DFT results

hexagonal Al4MgSr (P6/mmm) | r2SCAN meta-GGA | V/N 22.4 A^3/atom